Computed values

formula & symmetry & theory & result \\
\hline
Cr$_{2}$BeS$_{4}$ & Pnma & DFT-r2SCAN & crystal density 3.46 g/cm³; decomposition energy (negative if stable) 8 meV per atom; E$_{coh}$ 4.32 eV per atom \\
RaBiO2Br & Cmcm & r2SCAN+rVV10 & crystal density 7.57 g/cm³; decomposition energy (negative if stable) -98 meV per atom; E$_{coh}$ 4.41 eV per atom \\
Ga$_{2}$Np & C2/m & DFT-r2SCAN & net magnetic moment μ 0.00 μB/atom \\
Bi$_{2}$Mg$_{6}$PN & Fm$\bar{3}$m & r2SCAN+rVV10 & net magnetic moment μ 0.00 μB/atom \\